1. NbAl3 (I4/mmm), S at a vacancy trap on the Al sublattice, lowest-energy Al site: RPBE on rescaled r²SCAN geometries (remark: not checked against measurements) log₁₀ cv for 50% S trapping at 100 °C (cv in vacancies per host atom) -53.1, log₁₀ cv for 50% S trapping at 400 °C (cv in vacancies per host atom) -30.0, log₁₀ cv for 50% S trapping at 800 °C (cv in vacancies per host atom) -19.2